Computed values

Calculations on a (310)-oriented surface of tetragonal AlGaTl2Te4 (I-42m) with r2SCAN+rVV10 yield a surface energy of 0.39 J/m².
With r2SCAN, we obtain for a (100)-oriented surface of zircon-type ScAsO4 (I41/amd) a surface energy of 0.69 J/m².